[PBE+D3(BJ)] Zr2Br3Cl5 (P1) (remark: doubtful): hole mass (harmonic mean over directions) = 3.269 m_e
[LAK] Ge3SSeTe (P3m1), indium incorporated on the germanium sublattice (In_Ge) (next to 3 S and 3 Se), 1 in 12: computed gap between filled and empty levels = 0.000 eV
[rev-vdW-DF2] GeBiSbTe4 (R3m): lattice constant a = 4.321 Å, lattice constant c = 41.36 Å, density = 6.805 g/cm³, mean distance to the nearest neighbour = 3.022 Å, mean spacing of the layers = 13.79 Å
[Stillinger-Weber (force field)] CdHgZnSe3 (cadmium mercury zinc selenide) (P3m1): volume = 26 Å³/atom